Calculated properties

When tetragonal AlLi2BS4 (space group I-4) is calculated with r2SCAN+SOC, the valence spin splitting is 0.00 meV, the valence spin splitting coefficient α is 0.06 eV Å and the conduction spin splitting is 0.00 meV.

When rhombohedral BiSn2In4 (space group R-3m) is calculated with r2SCAN, the volume is 27.6 Å³/atom.

When cubic ZnSc3N (space group Pm-3m) is calculated with r2SCAN, the interband ε2 (0.5 eV) is 25, the interband ε2 (0.75 eV) is 19, the interband ε2 (1 eV) is 16, the interband ε2 (1.25 eV) is 16, the interband ε2 (1.5 eV) is 12 and the interband ε2 (2 eV) is 21.

When tetragonal Ga9ZnMg2 (space group P4/mmm) is calculated with r2SCAN, the resistivity times mean free path along worst axis is 9.92 ×10⁻¹⁶ Ω m².